First-principles data

* amorphous silicon phosphorus barium sodium oxide (P/(Si+P+Ba+Na) = 0.21, Ba/(Si+P+Ba+Na) = 0.06, Na/(Si+P+Ba+Na) = 0.05): DFT (r2SCAN) (remark: a learned potential made the glass) static dielectric constant 4.66
* a-Ge–Te–Se (48 at.% Ge, 14 at.% Te and 38 at.% Se): DFT (r2SCAN) (remark: a learned potential made the glass) static dielectric constant 23.8
* amorphous Hf37La31Al25Zr7 oxynitride with 22% N: r²SCAN with HSE06's shift (remark: a learned potential made the glass) theoretical Tauc gap 3.97 eV, refractive index at 633 nm 2.129
* amorphous silicon zinc phosphorus oxide (Zn/(Si+Zn+P) = 0.27, P/(Si+Zn+P) = 0.11): r²SCAN+rVV10 (remark: a learned potential made the glass) density 2.829 g/cm³, Young's modulus 58.4 GPa, mean coordination of the cations 3.98, mean bond length 1.704 Å, formation energy -2.60 eV/atom
* amorphous La51Al34Zr15 oxynitride with 16% N: DFT (r2SCAN) (remark: a learned potential made the glass) static dielectric constant 19.3
* amorphous Sn70In30 oxide: DFT (r2SCAN) (remark: a learned potential made the glass) static dielectric constant 14.7
* amorphous Hf71Al21Zr8 oxide: r²SCAN+rVV10 (remark: a learned potential made the glass) density 8.077 g/cm³, Young's modulus 146 GPa, mean coordination of the cations 6.04, mean bond length 2.059 Å, formation energy -3.61 eV/atom
* amorphous Zr64Si20Hf16 oxide: DFT (r2SCAN) (remark: a learned potential made the glass) static dielectric constant 18.7